Simulation summary

reaction Rh(hfac)(CO)2* + H* → Rh(CO)2* + Hhfac* on Rh(111) precovered with 7.6 H per nm², 1.57 nm² cell, Hhfac: hexafluoroacetylacetone (enol), hfac: hexafluoroacetylacetonate by rev-vdW-DF2 (remark: the barrier may be too low, as DFT didn't follow the whole path; DFT didn't follow the whole path) => breaking Rh-O bond distance at the TS 3.24 Å, oxygen-hydrogen distance in the activated complex (bond being formed) 0.99 Å, modulus of the imaginary harmonic frequency of the transition structure on a rigid slab 43 cm-1, q_Bader(ads) at the TS -0.78 e, zero-point energy contribution to the forward activation barrier 0.11 eV
monoclinic Ga₂O₃, Os_{Ga} defect, charge +1, spin 1, on the Ga site with 6 O at a mean 2.00 Å, about Cs symmetry, nucleus: O with 2 Ga at 1.86 to 1.97 Å and 1 Os at 1.99 Å, 1.99 Å from the atom with the most spin, mean of 2 alike by HSE06 hybrid DFT => net p-electron spin within the atom's projector augmented-wave sphere 0.053 electrons
dissociation of adsorbed AlCl₂F into AlCl₂* and F* on the Al/Ir-terminated (110) surface of IrAl at a F precoverage of 11.7 nm⁻², periodic surface cell of 1.02 square nanometres by optB88-vdW//rev-vdW-DF2 (remark: the same calculation in rev-vdW-DF2 missed its lab check on clean surfaces' barriers; the surface itself rearranges; an adsorbed state may be short-lived; the layer has a lower arrangement that the search missed; the layer rearranges into a higher form than its reference, and a lower one may exist; may include a further rebuilding of the surface; only an estimate, as no saddle converged) => activation energy from the adsorbed reactant 1.56 eV
non-crystalline SiO₂ carrying 4.1 fluorine atoms per nm² of surface, C atom (bonded to H, 2 C and Hf; one of 5 alike) of intact adsorbed HfCp(NMe2)3, adsorption density 0.69 nm⁻² by HSE06 ΔSCF on r²SCAN+rVV10 geometries (remark: its lab check passed, but had no case like this; one small patch, and a learned potential made the glass; the surface is metastable, as it has a lower form) => C 1s BE (vs. E_vac of the adsorbate-free surface, one-point calibration to experiment) 290.54 eV
cubic Si [Fd3̄m], Hf_Si at a 60-degree perfect dislocation, Burgers vector 1/2⟨110⟩, line along ⟨110⟩, glide plane (111), core structure: glide set, with a 5/7 ring and its core atoms paired along the line, one defect per 15.4 Å of line by HSE06 on r²SCAN geometries (remark: the same calculation in r2SCAN missed its lab check) => binding energy to the dislocation in charge state 0 (positive = attractive) 1.48 eV
outward diffusion of B at the Mo/Si-terminated tetragonal MoSi2(110) surface, 1.9 B atoms/nm², from its most stable site up to 2.15 Å deep to that on the surface by RPBE + harmonic transition-state theory on rescaled rev-vdW-DF2 geometries and vibrations (remark: not checked against measurements; metastable, as a structure with a displaced host atom lies lower; the highest saddle may be that of a move along the surface; the saddle leads to a state with a displaced host atom) => decadic logarithm of the 200 °C rate coefficient in s⁻¹ 11.6, decadic logarithm of the 300 °C rate coefficient in s⁻¹ 11.9, decadic logarithm of the 400 °C rate coefficient in s⁻¹ 12.1
short-circuited RhAl(001)/Zn₀.₆₇Mg₀.₃₃O(0001)/RhAl(001) capacitor with a wurtzite film and Al-terminated electrodes, 8 cation planes thick, ordered alloy with zigzag chains of the rarer cation, CsCl-type RhAl strained to fit the film, single domain, planes counted from the interface that the polarization points away from by r²SCAN+rVV10 (remark: not checked against measurements; the electrode is strained by up to 5.8%; an interface reacted) => plane-resolved DOS at E = E_F in cation plane no. 7 0.0075 per eV per cation, plane-resolved DOS at E = E_F in cation plane no. 8 0.042 per eV per cation
amorphous Ga-Zn oxide (Ga:Zn = 1:2), O atom (neighbours Ga at 1.87 Å (which has 3 O), Zn at 1.92 Å (4 O), Zn at 2.02 Å (4 O), Zn at 2.17 Å (5 O); 3.15 Å from the defect) at an O vacancy holding one H (charge 0; as H on metal; the missing O was bonded to 2 Ga and 1 Zn; nearest metals Ga at 1.7 Å, Ga at 2.0 Å, Zn at 2.1 Å, Zn at 2.5 Å and Zn at 3.4 Å) by r2SCAN meta-GGA (remark: a learned potential made the glass; this form is never the stable one in HSE06) => N_s↑ − N_s↓ in the atom's PAW sphere 0.005 electrons, α minus β p-electron population in the atom's PAW sphere 0.042 electrons
gas-phase dissociative ionization e⁻ + Co(CO)(NO)(py) → Co(NO)(py)⁺ (rearranged) + CO + 2 e⁻, py: pyridine by r²SCAN-D4//ωB97X-D3(BJ) (remark: not checked against measurements; a ground state's spin is unsure) => thermochemical threshold E_th(0 K) 7.75 eV
ZnEt2 adsorbed on clean GaSb(110), adsorbed as the whole molecule, 0.63 per square nanometre by r²SCAN+rVV10 (remark: this method missed its lab check; at best metastable, as a reacted form is lower in r2SCAN+rVV10) => adsorbate binding energy E_b (more negative = stronger binding) -0.99 eV
bare wurtzite ZnO(10-10), ordered monolayer of the thiol C2H6S (R-SH → RS* + H*, R = ethyl, H* on a surface anion), 2.98 molecules per nm², 1 per cell by BEEF-vdW on rev-vdW-DF2 geometries (remark: not checked against measurements) => grafting energy per molecule from the vapour onto the ungrafted surface (favourable when negative) -1.85 eV
aqueous SiH(SiH₃)F-SiH₃ + H2O reaction assisted by NH₃ (Si–Si cleavage in a cluster model of silicon), with 3 extra explicit water molecules and 1 M etchant, via an associative route by LC-ωPBE-D3(BJ)/SMD//B3LYP-D4 (remark: this method missed its lab check) => Gibbs free energy barrier at 25 °C (largest rise from the reactants or any preceding minimum) 61.9 kJ/mol, log₁₀(k_TST/s⁻¹) per bond (25 °C, [etchant] = 1 M) 1.9
amorphous 2:1:1 indium-gallium-zinc oxide, O atom (bonded to 2 In and 1 Ga; 3.51 Å from the defect) at an O vacancy with one H 2.3 Å away (charge -1; as H on metal; the missing O was bonded to 1 In and 2 Ga; the metals nearest to the vacant site are Ga at 1.7 Å, In at 1.7 Å, Ga at 2.2 Å, Zn at 3.2 Å and In at 3.2 Å) by LAK on r²SCAN geometries (remark: such values missed their lab check; a learned potential made the glass; it may ionize in a larger cell; metals trap two of the electrons, and in HSE06 such forms are almost never as stable as charge +1) => ¹⁷O quadrupolar coupling constant C_Q 4.87 MHz
tetragonal ordered In₀.₅Al₀.₅P [P4̄m2], As_{In} defect by DD-RSH-CAM => trap level E_t − E_v (+1/+2) 0.83 eV, trap depth E_c − E_t (+1/+2) 1.54 eV, trap level E_t − E_v (0/+1) 1.19 eV, donor ionization energy (0/+1) 1.18 eV
4H-CSi, Cl_{C}–Sc_{Si}, ground-state configuration in each charge state by DD-r²SCAN (remark: not checked against measurements) => trap level E_t − E_v (+1/+2) 2.28 eV, linear pressure coefficient of ε(+2/+1) − E_VBM 8 meV/GPa, pressure derivative of the (+2/+1) level depth below the conduction-band minimum -5 meV/GPa
β-Si3N4 [P63/m], vacancy of N next to interstitial H, on the N site with 3 Si neighbours at a mean 1.74 Å, net spin 0 μB at charge -2 and 1 μB at charge -3 by HISS (remark: this method missed its lab check) => trap level E_t − E_v (-3/-2) 6.33 eV, trap depth E_c − E_t (-3/-2) 0.30 eV
TS2 for the aqueous ClO⁻ oxidation of the Ge-Si bond in the Ge(SiH₃)₃-SiH₃ cluster model of SiGe, 3 further explicit waters, etchant at 1 mol/L, multistep oxidation; at this point: Ge-O forms, Ge-Si breaks and O-Cl breaks by B3LYP-D4/C-PCM => Ge(central)–Si(leaving) bond length 2.485 Å, imag. freq. (abs. value) 181 cm-1, Ge···O distance for the bond being formed 2.717 Å, bond angle between the attacking and departing groups 41 degrees
vapor-phase conversion of Sn(CH₃)₄ and CF₃ into Sn(CH₂)(CH₃)₃ and CHF₃ by an abstraction mechanism by transition-state theory with Eckart tunneling on PW6B95-D3(BJ)//ωB97X-D3(BJ) => log₁₀ of the second-order rate constant (cm³ molecule⁻¹ s⁻¹) in the infinite-pressure limit at 100 °C -17.1, log₁₀ of the second-order rate constant (cm³ molecule⁻¹ s⁻¹) in the infinite-pressure limit at 200 °C -16.4, log₁₀ of the second-order rate constant (cm³ molecule⁻¹ s⁻¹) in the infinite-pressure limit at 300 °C -15.9, log₁₀ of the second-order rate constant (cm³ molecule⁻¹ s⁻¹) in the infinite-pressure limit at 400 °C -15.5
gas-phase conversion of SiH₂FI to SiH₂F₂ via protonolysis by HF with release of HI by transition-state theory with Eckart tunneling on ωB97M-V//ωB97X-D3(BJ) (remark: this method missed its lab check on rates) => log10(k_∞/k_coll) at 100 °C -15.4, log10(k_∞/k_coll) at 200 °C -13.0, log10(k_∞/k_coll) at 300 °C -11.4, log10(k_∞/k_coll) at 400 °C -10.3
bare Cu(100), C atom (bonded to 3 H and Si; one of 3 alike) of intact adsorbed SiMe3Cl, coverage 0.99 per nm² by r²SCAN ΔSCF on r²SCAN+rVV10 geometries (remark: not checked against measurements; the hole is probably overscreened in this small cell) => C 1s core-level shift relative to C bonded to 3 H and Si in gas-phase SiMe3Cl (adsorbate-free surface's work function added) -0.98 eV, final-state (screening) part of the C 1s shift (relative to C bonded to 3 H and Si in gaseous SiMe3Cl, after adding the adsorbate-free surface's work function) -1.86 eV
reaction Ni(Me-amd)2(g) → Ni(s) + 2 CH3CHNCH3(g) + 2 HCN(g) + H2(g), Me-amd: N,N'-dimethylacetamidinate by rev-vdW-DF2 (remark: this method missed its lab check, putting depositions too far uphill) => ΔE_elec of reaction 2.90 eV, Gibbs free energy of reaction at 200 °C and 1 bar partial pressure of each gas -0.43 eV, Gibbs free energy of reaction at 300 °C and 1 bar partial pressure of each gas -1.02 eV, Gibbs free energy of reaction at 400 °C and 1 bar partial pressure of each gas -1.61 eV
tetragonal AlTi(110) slab [P4/mmm], L1₀ ordered, 16.9 Å slab, 1×1 in-plane cell, relaxed, split between planes 1.41 Å apart, Al outermost on one side and Ti outermost on the other by r2SCAN meta-GGA (remark: r2SCAN probably overstates the clean faces' magnetism) => work function (on the side cut with Al outermost) 4.18 eV, work function (on the side cut with Ti outermost) 3.86 eV
InGaZnO₄ in a low-density amorphous state at 5.53 g/cm³, O atom (bonded to 2 In and 1 Zn; 3.61 Å from the defect) at an O vacancy with one H 2.6 Å away (charge -1; as H on metal; the missing O was bonded to 2 In and 1 Zn; the metals nearest to the vacant site are In at 1.5 Å, In at 1.9 Å, Zn at 3.3 Å, Zn at 3.4 Å and Zn at 3.5 Å) by r2SCAN meta-GGA (remark: such values missed their lab check; a learned potential made the glass; the structure isn't a minimum in HSE06; metals trap two of the electrons, and in HSE06 such forms are almost never as stable as charge +1) => ¹⁷O quadrupolar coupling constant C_Q 5.31 MHz, quadrupole asymmetry parameter η 0.60
amorphous In-Zn oxide (In:Zn = 1:2), Zn atom (with a share of the trapped electrons; neighbours O at 2.01, 2.04 and 2.04 Å; nearest metal Zn at 2.45 Å; 1.74 Å from the defect) at an O vacancy holding one H (charge -1; as H on metal; the missing O was bonded to 4 Zn; nearest metals Zn at 1.7 Å, Zn at 1.7 Å, Zn at 1.9 Å, Zn at 2.3 Å and Zn at 3.2 Å) by LAK ΔSCF on r²SCAN geometries (remark: not checked against measurements; a learned potential made the glass; it may ionize in a larger cell; metals trap two of the electrons, and in HSE06 such forms are almost never as stable as charge +1; without the cell's charged background, about 0.2 eV higher per unit of positive charge) => E_B(Zn 2p) − ⟨E_B(Zn 2p, defect-free film)⟩ -0.10 eV
reaction Ru(PhEt)* → Ru* + PhEt* on Ru(10-11), PhEt: ethylbenzene by harmonic transition-state theory on rev-vdW-DF2 (remark: this method missed its lab check on barriers; DFT didn't follow the whole path) => log10 of the forward rate constant in s⁻¹ at 200 °C 2.6, log10 of the forward rate constant in s⁻¹ at 300 °C 4.4, log10 of the forward rate constant in s⁻¹ at 400 °C 5.6, log10 of the reverse reaction rate per site in s⁻¹ at unit coverages and 300 °C 0.4
clean W(110) surface, Cl atom (in ClTi; bonded to Ti, and to W of the surface) of the adsorbed product of the step TiCl2* → TiCl* + Cl* (earlier: TiCl4 dissociates at its bond to Cl, then the fragment gives Cl to the face), adsorption density 0.88 nm⁻² by r²SCAN on r²SCAN+rVV10 geometries (remark: the product may have lower forms) => ground-state Bader charge of Cl -0.66 e, atoms-in-molecules (AIM) charge on Cl with the core vacancy present and its charge counted -0.08 e, screening electrons gained by the adsorbate with the core hole (Bader count, which overstates charge transfer) 0.69
vacant Al site near the interface of SiO₂ on both polar faces of Al₀.₂₅Ga₀.₇₅N, site 5.9 Å inside Al₀.₂₅Ga₀.₇₅N from interface 1, where the metal face (0001) of Al₀.₂₅Ga₀.₇₅N meets SiO₂, with 4 N nearest neighbours by TASK (remark: one site in one model; a metastable level in HSE06; the defect moves or rebonds away from this site; not converged with the cell's size; an unsure charge correction; the same calculation in HSE06 missed its lab check) => thermodynamic charge-state transition energy (+3/+2) from the valence band top of Al₀.₂₅Ga₀.₇₅N 0.59 eV
bare cubic TaN(100), distorted, surface Ta atom (bonded to 5 N, and to N of the adsorbate; 0.5 Å below the adsorbate-free surface's top heavy atom; one of 3 alike) beside intact adsorbed ZrCp(NMe2)3, coverage 0.65 per nm² by r²SCAN+rVV10 (remark: the thin slab distorts; the surface is metastable, as it has a lower form) => shortest Ta–N bond length 2.20 Å, maximum bond distance r_max(Ta–N) 2.32 Å, interatomic distance of the Ta-N bond (substrate to adsorbate) 2.31 Å
GaAs(110) surface carrying 3.0 adsorbed bromine atoms per nm², with no adsorbates beforehand, reaction Br(g) → Br(surface), in-plane supercell area: 1.35 nm2 by HSE06//r²SCAN+rVV10 (remark: r2SCAN+rVV10 missed its lab check on metals; a rebuilt layer, which a real surface needn't reach) => mean ΔE_rxn from zero up to this coverage -2.63 eV
aqueous reaction [Y(SO₄)(H₂O)₇]+ + SO₄2- ⇄ [Y(SO₄)₂(H₂O)₆]- + H₂O, ligand, in any protonation state: sulfate by ωB97M-V/SMD//B3LYP-D4 with 12 explicit outer waters (remark: this method missed its lab check; the method's mean absolute error on like measurements is 2.5 log units) => log10 of the association constant at 25 °C 4.8, standard reaction Gibbs energy at 25 °C -27.2 kJ/mol
wurtzite GaN [P63mc], vacancy of Ga next to interstitial F, net spin 1 μB at charge +1 and 2 μB at charge 0 by HSE06 hybrid DFT (remark: the spin is unsure; may be a broken-symmetry spin state; the same atoms are lower as another defect) => trap level E_t − E_v (0/+1) 1.10 eV, donor ionization energy (0/+1) 2.12 eV
thermal ALD of Pt on Pt(111) from Pt(CH3)2(CO)2, then O2, doses: 10 Pa for 2 s then 100 Pa for 10 s, with 5 s purges by a mean-field microkinetic model on rev-vdW-DF2 (worse than guessing on published processes) (remark: this model missed its lab check; the model has no sink for the precursor's carbon, so any that stays limits growth; saturation is unsure, as dense layers rebuild the surface; rests on which adsorbates are assumed to crowd each other; the precursor may go on decomposing, so the real window may end far lower; the film may be impure) => lower limit of the ALD temperature window (scanned from 50 to 400 °C) 250 °C